compound & symmetry & system & functional & remark & result & lab value \\
\hline
CoNiB2 & P21/m & - & PET-OMat-S (machine-learned potential) & - & bulk modulus B$_0$ 274 GPa & - \\
MgCd2Se3 & P63mc & - & PET-OMat-S+D3(BJ) (machine-learned potential) & - & ΔH$_f$ -0.8 eV per atom & - \\
InAlO$_3$ & R3c, rhombohedral & - & PBE & - & reciprocal of the direction-averaged inverse hole effective mass 2.673 m0 & - \\
Hg$_2$Cd$_2$SeTe$_3$ & R3m, rhombohedral & Sb$_\text{Hg}$ (next to 4 Te), sublattice concentration 1/8 & r2SCAN+D4 & doubtful: it includes the strain energy of another functional's geometry & substitution energy E$_{sub}$ 1.5 eV & - \\
Al$_3$Ni$_2$Co (10$\bar{1}$0) surface & P$\bar{3}$m1, trigonal & 14.0-Å-thick slab & LDA & - & density of states N(E) averaged over approximately E$_F$ ± 0.2 eV 0.621 states/eV per atom & - \\
Mg2PCl & P-6m2 & (11-20) surface, 11.2 Å film & r2SCAN & - & calculated lowest direct band-gap energy E$_{dir}$ 2.123 eV & - \\
CoFeN (100) surface & Pmn2$_1$, orthorhombic & 5.6-Å-thick slab & PBE & - & work function Φ 4.6 eV & - \\
PtHfSi (110) surface & Pnma, orthorhombic & 10.0-Å-thick slab & MACE-MPA-0 (machine-learned potential) & - & specific surface energy 2.0 J/m² & - \\
delta′-dititanium nitride (001) surface & I4$_1$/amd, tetragonal & 6.7-Å-thick slab & PBE & - & density of states N(E) averaged over approximately E$_F$ ± 0.2 eV 0.716 states/eV per atom & - \\
ordered PtGe$_{0.5}$Si$_{0.5}$ & - & (100) film, thickness t ≈ 7 Å (ordered-cell indices) & PBEsol & - & work function Φ 4.8 eV & - \\
SrCaF4 & R-3m & (11-20) surface, 5.9 Å film & HSE06@PBE & - & electron affinity (EA) 0.9 eV & - \\
diniobium carbide (10$\bar{1}$0) surface & P$\bar{3}$m1, trigonal & 10.8-Å-thick slab & PBEsol & - & work function Φ 3.3 eV & - \\
In2GaAlAs2P2 & P1 & Pb substituting for In (site 1 of 4), 1 in 8 & PBE+D3(BJ) & doubtful: it includes the strain energy of another functional's geometry & substitution energy E$_{sub}$ 1.4 eV & - \\
Sn5S4Se6 & P-3m1 & P substituting for S (site 2 of 2), 8.33% P & LDA & doubtful & total magnetic moment per cell 0.000 μ_B; largest on-site spin moment 0.000 μ_B & - \\
ordered InAl₀.₅Ga₀.₅O₃ & Cm, no. 8 & - & MACE-MPA-0+D3(BJ) (machine-learned potential) & - & bulk modulus B$_0$ 153 GPa & - \\
CuAu (100) surface & Pmmn, orthorhombic & 4.2-Å-thick slab & PBEsol & - & density of states N(E) averaged over approximately E$_F$ ± 0.2 eV 0.344 states/eV per atom & - \\
Mo$_2$Ti$_2$CN & I$\bar{4}$m2, tetragonal & - & r2SCAN & - & density of states N(E) averaged over approximately E$_F$ ± 0.4 eV 0.670 states/eV per atom & - \\
Ga2NAs & P3m1 & - & PET-OMAD-S (machine-learned potential) & - & volume 17 Å³ per atom & - \\
Si$_3$CGe$_2$ & P3m1, trigonal & neutral C$_\text{i}$, 24-atom simulation cell & GFN1-xTB (tight binding) & - & density of states N(E) averaged over approximately E$_F$ ± 0.4 eV 0.272 states/eV per atom & - \\
niobium monoxide & Pm$\bar{3}$m, cubic & neutral H$_\text{i}$, supercell of 24 atoms, under oxygen-rich conditions & MACE-MPA-0 (machine-learned potential) & - & defect formation enthalpy ΔH$_f$ 0.2 eV & - \\
L10 MnNi (110) surface & - & 6.1-Å-thick slab & MACE-MPA-0 (machine-learned potential) & - & specific surface energy 1.7 J/m² & - \\
LaYO3 & P3m1 & - & PBE & - & calculated lowest direct band-gap energy E$_{dir}$ 4.428 eV & - \\
ordered Sn$_{0.3}$Ge$_{0.4}$Si$_{0.3}$ & R3m, rhombohedral & neutral Ge$_\text{Sn}$ (next to 1 Ge and 3 Si), 30-atom simulation cell & PBEsol & - & average displacement of first-nearest-neighbor atoms away from the defect site -0.136 Å; largest displacement of a host atom 0.137 Å & - \\
NiLiSSe (11$\bar{2}$0) surface & P3m1, trigonal & 3.5-Å-thick slab & PBEsol & - & work function Φ 5.4 eV & - \\
CdS & - & (11-20) film, about 8 Å thick, with Te for the outermost S & PBEsol & - & electron affinity (EA) 3.8 eV & - \\
chalcopyrite copper gallium diselenide (110) surface & - & 8.1-Å-thick slab & PBE+D3 & - & electron affinity (EA) 4.0 eV & CuGaSe2 (I-42d): electron affinity = 4 eV \\
MoTi (001) surface & P2$_1$/m, monoclinic & 5.1-Å-thick slab & PBEsol & - & work function Φ 3.5 eV & - \\
ordered AlP$_{0.75}$Sb$_{0.25}$ & Pmm2, orthorhombic & - & PBEsol & - & calculated energy band gap 0.4 eV & - \\
B$_2$Te$_5$ (100) surface & I4/m, tetragonal & 7.6-Å-thick slab & revPBE & - & electron affinity (EA) 3.9 eV & - \\
bismuth telluride & - & neutral Bi$_\text{Te}$ (6-fold site) in a sheet, 35-atom simulation cell & PBEsol & doubtful & total magnetic moment per cell 0.500 μ_B; largest on-site spin moment 0.209 μ_B & - \\
WNb$_2$CN$_2$ & P3m1, trigonal & P$_\text{N}$ (next to 6 Nb), sublattice concentration 1/8 & PW91 & - & density of states N(E) averaged over approximately E$_F$ ± 0.4 eV 0.170 states/eV per atom & - \\
HfZrO4 & P-4m2 & - & B3LYP & - & calculated widest gap in the density of states around E$_F$ 6.231 eV; calculated electronic gap between occupied and empty levels 6.231 eV & - \\